TaNb2Mo2W (space group C2/m); r2SCAN meta-GGA; volume: 16.7 Å³/atom